Computed values

crystal, system, functional, remark, net Rh growth per cycle (100 °C) [atoms/nm²], net Rh growth per cycle (200 °C) [atoms/nm²], net Rh growth per cycle (300 °C) [atoms/nm²], net Rh growth per cycle (400 °C) [atoms/nm²]
thermal ALD of Rh on Rh(100) using Rh(CH2CHCH2)(CO)2 and CH3OH, "doses: 10 Pa for 2 s then 100 Pa for 10 s, with 5 s purges", a mean-field microkinetic model on optB88-vdW//rev-vdW-DF2 (worse than guessing on published processes), "this model missed its lab check; the model has no sink for the precursor's carbon, so any that stays limits growth; saturation is unsure, as dense layers rebuild the surface; no growth of Rh, with solid C favoured; that may be false, as this functional puts deposition too far uphill", 0.00, 0.00, 0.00, 0.00